1. RuCuAl4 (R-3m): BLYP density of states within about 0.4 eV of the Fermi energy 0.388 states/eV per atom